Computed values

Compound & Symmetry & Method & Result \\
\hline
LaCe2O4I & P4/mmm & r2SCAN+U & effective mass of electrons in the (001) plane 1.5 mₑ; electron effective mass along c 1.3 mₑ \\
Li4GdTcO6 & C2 & r2SCAN & electron effective mass along a direction 2° from [001] 34 mₑ; electron effective mass m_e* along the b direction 34 mₑ \\
K2TlCdF5 & Immm & r2SCAN & electron effective mass m_e* along the a direction 0.85 mₑ; electron effective mass m_e* along the b direction 1.0 mₑ; electron effective mass along c 1.2 mₑ \\
GaSnMoO6 & P42nm & r2SCAN+U & effective mass of electrons in the (001) plane 1.6 mₑ; electron effective mass along c 15 mₑ \\
Rb3PmEr2S6 & C2/m & r2SCAN+rVV10 & electron effective mass m_e* along the b direction 0.49 mₑ; electron effective mass m_e* along the a direction 0.49 mₑ; conduction-band effective mass normal to the (001) plane 0.68 mₑ \\
NaLiLa2Ti4O12 & P1 & r2SCAN & effective mass of conduction electrons along a direction inclined 5° to the reciprocal lattice vector a* 0.67 mₑ; electron effective mass at 5° from the b axis 0.68 mₑ \\
AcUPO2 & Cmcm & r2SCAN & electron effective mass m_e* along the a direction 0.25 mₑ; electron effective mass along c 0.92 mₑ \\
NaAgNpSe3 & Cmcm & r2SCAN+rVV10 & electron effective mass m_e* along the a direction 2.4 mₑ; electron effective mass along c 2.4 mₑ; electron effective mass m_e* along the b direction 7.0 mₑ \\
MgFe3Cr2V(PO4)6 & P1 & r2SCAN+U & m_e* (5° from [101]) 25 mₑ \\
C6H16Cu2N2O12 & P-1 & r2SCAN+rVV10 & effective mass of electrons in the [10−1] direction 15 mₑ \\
Tl2UPuSe4 & P2/m & r2SCAN+rVV10 & effective electron mass at 3° to the a direction 2.3 mₑ; electron effective mass m_e* along the b direction 6.8 mₑ; electron effective mass at 3° from the normal to the ab plane 38 mₑ \\
ZnInBr3 & P1 & r2SCAN+rVV10 & effective electron mass at 19° to the a direction 0.45 mₑ; electron effective mass along a direction 21° from [001] 0.66 mₑ; conduction-band effective mass 10° off the ac-plane normal 1.3 mₑ \\
NaAg(CO3)2 & R-3 & r2SCAN & effective mass of electrons in the (001) plane 6.1 mₑ; electron effective mass along c 15 mₑ \\
CrF3·3H2O & R3m & r2SCAN+U+rVV10 & effective mass of electrons in the (001) plane 4.1 mₑ; electron effective mass along c 6.0 mₑ \\
BiSbOS2 & P4/nmm & r2SCAN+rVV10 & effective mass of electrons in the (001) plane 0.12 mₑ; electron effective mass along c 9.7 mₑ \\
AgCu5Cl12 & P-1 & r2SCAN+rVV10 & electron effective mass at 4° from the b axis 2.5 mₑ; effective electron mass at 3° to the a direction 6.3 mₑ \\
SrThV2O8 & I-4m2 & r2SCAN & effective mass of electrons in the (001) plane 1.4 mₑ; electron effective mass along c 1.3 mₑ \\
BaSrPb2Br8 & Pmmm & r2SCAN+rVV10 & electron effective mass along c 0.30 mₑ; electron effective mass m_e* along the a direction 0.30 mₑ; electron effective mass m_e* along the b direction 0.98 mₑ \\
BaSr2CoO5 & I4/mcm & r2SCAN+U & effective mass of electrons in the (001) plane 8.7 mₑ \\
Ba2In2O5 & Ima2 & r2SCAN & electron effective mass m_e* along the a direction 0.26 mₑ; electron effective mass m_e* along the b direction 0.30 mₑ; electron effective mass along c 0.31 mₑ \\
RbTlB2Br8 & R-3 & r2SCAN+rVV10 & effective mass of electrons in the (001) plane 1.3 mₑ; electron effective mass along c 3.2 mₑ \\
C16H13ClO3 & P-1 & r2SCAN+rVV10 & effective electron mass at 3° to the a direction 5.2 mₑ; electron effective mass along a direction 10° from [001] 17 mₑ; conduction-band effective mass 10° off the ac-plane normal 45 mₑ \\
BaHCl3 & P21/c & r2SCAN+rVV10 & electron effective mass along a direction 19° from [001] 0.49 mₑ; electron effective mass m_e* along the b direction 0.55 mₑ; effective mass of conduction electrons along a direction inclined 19° to the reciprocal lattice vector a* 0.57 mₑ \\
Na4Er3TmSe8 & R-3m & r2SCAN+rVV10 & effective mass of electrons in the (001) plane 0.45 mₑ; electron effective mass along c 0.69 mₑ \\
C6H8NO3P & P21 & r2SCAN+rVV10 & effective electron mass at 5° to the a direction 2.1 mₑ; electron effective mass m_e* along the b direction 3.5 mₑ; electron effective mass at 5° from the normal to the ab plane 4.1 mₑ \\
UOBr2 & Cm & r2SCAN+rVV10 & electron effective mass m_e* along the a direction 4.9 mₑ; electron effective mass m_e* along the b direction 12 mₑ; conduction-band effective mass normal to the (001) plane 32 mₑ \\
KBaPO4 & Pnma & r2SCAN & electron effective mass m_e* along the b direction 0.46 mₑ; electron effective mass along c 0.49 mₑ; electron effective mass m_e* along the a direction 0.56 mₑ \\
In2SeS & R3m & r2SCAN+rVV10 & effective mass of electrons in the (001) plane 0.28 mₑ; electron effective mass along c 0.30 mₑ \\
C10H18O2 & C2 & r2SCAN+rVV10 & electron effective mass along a direction 5° from [001] 2.4 mₑ; effective mass of conduction electrons along a direction inclined 5° to the reciprocal lattice vector a* 11 mₑ; electron effective mass m_e* along the b direction 18 mₑ \\
Ra2CmMoO6 & I4/mmm & r2SCAN+U & effective mass of electrons in the (001) plane 1.3 mₑ; electron effective mass along c 0.55 mₑ \\
C28H46Li2N4 & P-1 & r2SCAN+rVV10 & m_e* (4° from [110]) 16 mₑ \\
KPaGeO5 & C2/c & r2SCAN & electron effective mass along c 40 mₑ \\